hexagonal In2Ti6P (P-62m, #189) / PBEsol / bulk modulus 119 GPa
monoclinic AgMo3 (P2/m, #10) / PET-OMat-S (machine-learned potential) / bulk modulus 181 GPa
Li3Ag2AuF6 (C2/m) / PBEsol / bulk modulus 65 GPa
tetragonal BaGeP2 (I-42d, #122) / PBEsol / bulk modulus 51 GPa